| compound | system | theory | remark | E$_a$ from the adsorbed state [eV] | ΔE$_{TS}$ with reactants at infinite separation as reference [eV] | energy barrier of the reverse surface reaction, from adsorbed products [eV] | ΔE‡_overall, largest rise from any state to a subsequent one, desorption step included [eV] |
|---|---|---|---|---|---|---|---|
| OH-terminated α-cristobalite SiO$_2$(101), 4.9 single SiOH/nm² | reaction O-TaCl4* + Si2H6 → O-TaHCl3* + SiH2(SiH3)Cl (ligand swap with a co-reactant; following O-H* + TaCl5 → O-TaCl4* + HCl; the grafted Ta is bonded to one O and one OH of the surface), 1.63 nm² surface cell | rev-vdW-DF2//r2SCAN+rVV10 | not checked against measurements | 1.05 | 0.60 | 0.35 | 1.08 |